DFT results

According to TASK on r2SCAN geometries, CdTe (F-43m) with Br on 1.56% of the Te sites (2.3×10²⁰ cm⁻³) (periodic array of neutral dopants, at the undoped r2SCAN+rVV10 lattice, no spin-orbit coupling) (remark: the same calculation in HSE06 missed its lab check) has a calculated ΔEg on doping (host-like band edges) of -0.041 eV.

According to harmonic transition-state theory on rev-vdW-DF2, the reaction Ru(C6H6)(chd)* → Ru(C6H6)* + chd* on Ru(10-15) (chd: 1,3-cyclohexadiene) (remark: this method missed its lab check on barriers; an adsorbate's ring lies on the surface, and has nearly left its metal; the barrier may be too low, as DFT didn't follow the whole path; DFT didn't follow the whole path) has a log10(k1/s⁻¹), forward step, T = 200 °C of 9.8, a log10(k1/s⁻¹), forward step, T = 300 °C of 10.3 and a log10(k1/s⁻¹), forward step, T = 400 °C of 10.7.

According to r2SCAN + one-dimensional multiphonon theory with HSE06 coupling, the zirconium–vacancy complex (Zr_Ga–Vac_O) in β-gallium(III) oxide (Ga site of CN 6 (mean Ga–O 2.00 Å) plus O site of CN 4 (mean O–Ga 2.01 Å), net spin 1 μB at charge +2, 0 μB at charge +1, metastable at charges +2 and +1) (remark: one charge is never the lowest (negative U); the pair isn't bound at some charges; near or past the s-wave limit, so it only shows fast capture; such values missed their lab check badly, and real capture can be far faster) has an electron-capture cross section of the +2 charge state at 300 K, direct multiphonon process of 7.3e-13 cm².

According to harmonic transition-state theory on optB88-vdW//rev-vdW-DF2, the reaction MoH* → Mo* + H* on Mo/Si-terminated tetragonal MoSi2(110) (remark: the same calculation in rev-vdW-DF2 missed its lab check on barriers) has a log10(k1/s⁻¹), forward step, T = 200 °C of 9.7, a log10(k1/s⁻¹), forward step, T = 300 °C of 10.3, a log10(k1/s⁻¹), forward step, T = 400 °C of 10.7 and a log10 of the site-normalized backward rate constant in s⁻¹ at unit coverages, 300 °C of 12.3.

According to BEEF-vdW on rev-vdW-DF2 geometries, an ordered monolayer of the silanetriol C11H27NO3Si (O-H* + R-Si(OH)3 → O-Si(OH)2R* + H2O, R = 11-aminoundecyl) on 4H-SiC(0001) slab whose top Si atoms each carry one OH (4.88 molecules per square nanometre, with 2 in the computational cell) (remark: not checked against measurements; on the hexagonally stacked one of this polytype's two terraces; the silanes aren't cross-linked) has a reaction energy per molecule relative to the uncoated surface and gas-phase molecules (negative = favorable) of -0.05 eV.

At the DD-r2SCAN level, the nitrogen–phosphorus complex (N_P–P_In) in indium(III) phosphide (minimum-energy configuration at every charge state) (remark: the pair may not be bound) shows a lowest eigenvalue of the elastic dipole tensor in charge state +2, with the Fermi level at the VBM (positive for lattice expansion) of -15.8 eV, a P2 (principal elastic dipole components ordered P1 ≤ P2 ≤ P3, positive = expansive), q = +2, EF = E_VBM of -14.5 eV and a largest principal value of the elastic dipole tensor in charge state +2 with the Fermi level at the VBM (positive for lattice expansion) of -7.3 eV.

At the r2SCAN on r2SCAN+rVV10 geometries level, an O atom (in C2H7O3Sn; bonded to C and Sn) of the adsorbed product of the step O-Sn(OMe)3* + H2O → O-Sn(OH)(OMe)2* + MeOH (earlier: Sn(OMe)4 monomer binds at O-H and loses OMe as MeOH) on hydroxylated w-ZnO(0001) with a bridging OH coverage of 5.6 nm⁻² (coverage 0.92 × 10¹⁴ cm⁻²) (remark: the slab has an unscreened polarization field; the product may have lower forms) shows a ground-state q_Bader(O) of -1.22 e, a Q_Bader of O (final state, incl. core-hole charge) of -0.71 e and a gain in QTAIM electron population of the adsorbate due to the core hole (exaggerates the charge transfer) of 0.23.

According to vdW-DF2, CH4 adsorbate on c(2×2) Cl/Cu(100), 0.5 ML Cl at fourfold hollows (molecular adsorbate, areal density 0.99 nm⁻²) (remark: not checked against measurements) has an adsorption energy (negative if bound) of -0.14 eV.

At the DD-r2SCAN level, the carbon–silicon complex (C_As–Si_Ga) in gallium(III) arsenide (minimum-energy configuration at every charge state) shows a V_rel (q = 0) of -32.2 Å3, a formation energy sensitivity to equibiaxial tensile strain in the (001) plane for the defect with charge 0, ∂E_form/∂ε of 172 meV/%, a rate of change of the formation energy with uniaxial-stress tensile strain along [110], q = 0, lowest value over orientations of 79 meV/% and a strain derivative of the defect formation energy for uniaxial stress along [110] (tensile strain positive), charge state 0, maximum over defect orientations of 90 meV/%.

At the r2SCAN+rVV10 level, the etch step H(g) → H (on the site's neighbour Si), with the surface's Si-Si parted (the first reaction of H• near the Si-Si back bond of (*Ge)(*GeF)(*Si)SiF) on Si0.5Ge0.5(100)(2×1) with two F per dimer (one on each atom) (near the site: one Si that starts bonded to Si at 2.35, Si at 2.36, Si at 2.37 and Ge at 2.40 Å, 1.22 nm² cell) (remark: not checked against measurements; one random arrangement of the alloy) shows a product energy minus the sum of the isolated reactant energies of -1.04 eV.

According to HSE06 on r2SCAN geometries, an In atom (neighbours O at 2.12, 2.17, 2.20, 2.22, 2.23 and 2.29 Å; nearest metal Ga at 3.03 Å; 4.52 Å from the defect) at an O vacancy with one H 2.8 Å away (charge 0; as H on metal; the missing O was bonded to 1 Ga and 3 Zn; the metals nearest to the vacant site are Zn at 1.9 Å, In at 2.2 Å, Zn at 2.6 Å, Zn at 2.7 Å and Zn at 3.1 Å) in InGaZnO4 (amorphous, quench rate = 3 K/ps) (remark: not checked against measurements; a learned potential made the glass; it may ionize in a larger cell; this method's Ga and In couplings were 30 to 70% too small in two measured radicals; the isotropic part lacks core polarization; this form is never the stable one in HSE06) has an A_iso(¹¹⁵In) of 113 MHz, a smallest-magnitude eigenvalue of the In-115 hyperfine matrix of 112 MHz, an intermediate-magnitude principal value of the ¹¹⁵In hyperfine tensor of 113 MHz and a ¹¹⁵In hyperfine coupling tensor principal component (largest in magnitude) of 114 MHz.

At the RPBE ΔSCF on r2SCAN+rVV10 geometries level, a surface Al atom (bonded to 7 Al, and to Cl and Ta of the adsorbate; 0.3 Å above the adsorbate-free surface's top heavy atom) beside intact adsorbed TaCl5 on pristine aluminum (111) substrate (coverage 0.91 × 10¹⁴ cm⁻²) (remark: its lab check passed, but had no case like this) shows an Al 2p3/2 core-level binding energy relative to EF (calibrated against one experimental peak) of 73.14 eV and an Al 2p3/2 chemical shift referenced to the substrate's own Al 2p3/2 line of 0.50 eV.

According to r2SCAN ΔSCF on r2SCAN+rVV10 geometries, a C atom (in C6H14O2Ti; bonded to H, O and 2 C; C-O 1.42 Å, C-C 1.52 Å) of the adsorbed product of the step O-H* + O-Ti(OiPr)3* → (O)2Ti(OiPr)2* + iPrOH (earlier: Ti(OiPr)4 binds at O-H and loses OiPr as iPrOH) on hydroxylated m-HfO2(-111) with terminal and bridging OH coverages of 2.3 and 2.3 nm⁻² (coverage 0.76 × 10¹⁴ cm⁻²) (remark: its lab check passed, but had no case like this; the product may have lower forms) has a C 1s core-level binding energy (CLBE, from the surface's pre-adsorption vacuum level, aligned to one measured peak) of 291.65 eV.

At the LC-ωPBE-D3(BJ)/SMD//B3LYP-D4 level, F⁻ cleavage of Si-C in SiF3-CH2NH2(aq), a cluster model of a low-κ film as made or after plasma (3 added explicit waters, c(etchant) = 1 mol/L, along the associative path) (remark: this method missed its lab check) shows an overall free-energy barrier ΔG‡ (25 °C, largest climb from the reactants or any earlier minimum) of 127.9 kJ mol⁻¹ and a log10 of the Eyring rate constant per bond (s⁻¹) at 25 °C and 1 M etchant of -9.6.

At the r2SCAN+rVV10 level, a loss peak (mostly the umbrella of CH3 bonded to Si) in the infrared difference spectrum (after less before, reacting groups only, field normal to the surface, 20 cm-1 line width) of the step O-SiMe3* + SiH(NMe2)3 → O-SiH(NMe2)2* + SiMe3(NMe2) (earlier: SiMe3(NMe2) binds at O-H and loses NMe2 as HNMe2) on low-cristobalite SiO2(101) (single-silanol coverage: 4.9 nm⁻²) (cell covering 1.6 square nanometres) (remark: such values missed their lab check in r2SCAN+rVV10; the product may have lower forms) shows a harmonic frequency of 1270 1/cm.

At the ωB97X-D3(BJ) level, gaseous MoCp2I2 shows a net dipole moment of 8.01 D.